DFT results

crystal; space group; theory; remark; E_f [eV/atom]; expt.
rock-salt silver monoiodide; -; DFT-PBEsol; -; -0.3; AgI (hexagonal, P63mc): formation enthalpy = -14.9 kcal/mol
AgP2BiSe6; P21; DFT-PBE; -; -0.2; -
monoclinic Hg2Cd2SeTe3; Cm, no. 8; DFT-PBEsol; doubtful: it includes the strain energy of another functional's geometry; -0.3; -
monoclinic CrVP2Se8; C2, no. 5; SevenNet-l3i5 (machine-learned potential); doubtful: it includes the strain energy of another functional's geometry; -0.3; -
YMn6Sn2Ge4; P-6m2; MACE-MPA-0 (machine-learned potential); -; -0.2; -
monoclinic scandium aluminum indium nitride (Sc3Al2InN6); Cm, no. 8; PET-OMat-S (machine-learned potential); -; -1.2; -
TiNi3Al2; P-3m1; PET-OMat-S (machine-learned potential); -; -0.6; -
Ca2Mg4AsBi3; P3m1; PET-OMat-S (machine-learned potential); -; -0.6; -